Q: What does r²SCAN give for Al4 Ce1 Sc3 (space group No. 166)?
A: The shear modulus is 42 GPa and the E is 107 GPa.

Task: estimate the r²SCAN result for Ni3US4 (space group Pm-3n).
Answer: shear modulus 57 GPa and E 144 GPa

Q: What does r²SCAN give for Al1 Na1 Se2 (space group No. 122)?
A: The shear modulus is 11 GPa and the E is 29 GPa.

Q: What does r²SCAN give for In3 Lu3 Ni1 Pd2 (space group No. 189)?
A: The shear modulus is 30 GPa and the E is 81 GPa.